formula & case & theory & remark & core-electron binding energy shift ΔCEBE of In 3d from the In mean in the defect-free film [eV] \\
\hline
amorphous phase of In-Ga-Zn-O with 2:1:2 cation stoichiometry & In atom (with a share of the trapped electrons; neighbours O at 2.10, 2.15, 2.32 and 2.49 Å; nearest metal Zn at 2.54 Å; 1.97 Å from the defect) at an O vacancy with one H 2.2 Å away (charge -1; as H on metal; the missing O was bonded to 2 In and 1 Zn; the metals nearest to the vacant site are Zn at 1.7 Å, In at 2.0 Å, In at 2.4 Å, Zn at 2.9 Å and Ga at 3.5 Å) & r2SCAN ΔSCF & not checked against measurements; a learned potential made the glass; metals trap two of the electrons, and in HSE06 such forms are almost never as stable as charge +1; without the cell's charged background, about 0.2 eV higher per unit of positive charge & -0.48 \\
amorphous In-Ga-Zn oxide (In:Ga:Zn = 1:2:1) & In atom (with a share of the trapped electrons; neighbours O at 2.10, 2.12, 2.26 and 2.57 Å; nearest metal Ga at 2.72 Å; 1.48 Å from the defect) at an O vacancy with one H 3.3 Å away (charge -1; as H on metal; the missing O was bonded to 2 Ga and 1 Zn; the metals nearest to the vacant site are In at 1.5 Å, Ga at 1.8 Å, Zn at 2.1 Å, In at 3.2 Å and Ga at 3.3 Å) & HSE06 ΔSCF on r2SCAN geometries & not checked against measurements; a learned potential made the glass; metals trap two of the electrons, and in HSE06 such forms are almost never as stable as charge +1; without the cell's charged background, about 0.2 eV higher per unit of positive charge & -0.61 \\
a-In-Zn-O (cation ratio In:Zn = 1:1) & In atom (with a share of the trapped electrons; neighbours O at 2.08, 2.12, 2.47 and 2.56 Å; nearest metal Zn at 2.54 Å; 1.86 Å from the defect) at an O vacancy holding one H (charge -1; as H on metal; the missing O was bonded to 1 In and 2 Zn; nearest metals Zn at 1.7 Å, In at 1.9 Å, Zn at 2.0 Å, Zn at 3.1 Å and Zn at 3.4 Å) & HSE06 ΔSCF on r2SCAN geometries & not checked against measurements; a learned potential made the glass; it may ionize in a larger cell; metals trap two of the electrons, and in HSE06 such forms are almost never as stable as charge +1; without the cell's charged background, about 0.2 eV higher per unit of positive charge & -0.76 \\
a-In-Zn-O (cation ratio In:Zn = 5:1) & In atom (neighbours O at 2.04, 2.11, 2.23 and 2.25 Å; H at 1.89 Å; nearest metal In at 3.08 Å; 1.89 Å from the defect) at interstitial H (charge -1; as H on metal; nearest metals In at 1.9 Å, In at 2.0 Å, In at 2.9 Å, Zn at 3.1 Å and Zn at 3.4 Å) & LAK ΔSCF on r2SCAN geometries & not checked against measurements; a learned potential made the glass; usually not the lowest form at this charge; without the cell's charged background, about 0.2 eV higher per unit of positive charge & 0.11 \\
amorphous In-Ga-Zn oxide (In:Ga:Zn = 2:1:3) & In atom (neighbours O at 2.05, 2.05, 2.15, 2.24 and 2.28 Å; nearest metal Zn at 3.06 Å), defect-free, quenched sample 4 & LAK ΔSCF on r2SCAN geometries & not checked against measurements; a learned potential made the glass & 0.12 \\
amorphous phase of In-Ga-Zn-O with 3:1:2 cation stoichiometry & In atom (with a share of the trapped electrons; neighbours O at 2.15, 2.16, 2.22 and 2.22 Å; nearest metal In at 2.73 Å; 2.15 Å from the defect) at an O vacancy holding one H (charge -1; as H on metal; the missing O was bonded to 3 In and 1 Ga; nearest metals In at 2.0 Å, Ga at 2.1 Å, In at 2.2 Å, In at 2.2 Å and Zn at 3.3 Å) & r2SCAN ΔSCF & not checked against measurements; a learned potential made the glass; it may ionize in a larger cell; metals trap two of the electrons, and in HSE06 such forms are almost never as stable as charge +1; without the cell's charged background, about 0.2 eV higher per unit of positive charge & -0.46 \\
amorphous In-Ga-Zn oxide (In:Ga:Zn = 3:2:1) & In atom (neighbours O at 2.13, 2.15, 2.16, 2.20 and 2.22 Å; H at 1.88 Å; nearest metal Ga at 3.08 Å; 1.88 Å from the defect) at an O vacancy holding two H (charge +2; as one H on metal and a hydroxyl; the missing O was bonded to 2 In and 1 Ga; nearest metals In at 2.0 Å, In at 2.1 Å, Ga at 2.8 Å, Ga at 3.0 Å and Ga at 3.4 Å) & r2SCAN ΔSCF & not checked against measurements; a learned potential made the glass; without the cell's charged background, about 0.2 eV higher per unit of positive charge & -0.13 \\
amorphous phase of In-Ga-Zn-O with 2:1:1 cation stoichiometry & In atom (neighbours O at 2.14, 2.15, 2.26 and 2.32 Å; H at 1.73 Å; nearest metal Zn at 3.08 Å; 1.73 Å from the defect) at an O vacancy with one H 2.9 Å away (charge -1; as H on metal; the missing O was bonded to 2 In, 1 Ga and 1 Zn; the metals nearest to the vacant site are Ga at 1.6 Å, In at 1.9 Å, Zn at 2.3 Å, In at 2.3 Å and Zn at 3.0 Å) & LAK ΔSCF on r2SCAN geometries & not checked against measurements; a learned potential made the glass; it may ionize in a larger cell; metals trap two of the electrons, and in HSE06 such forms are almost never as stable as charge +1; without the cell's charged background, about 0.2 eV higher per unit of positive charge & -0.18 \\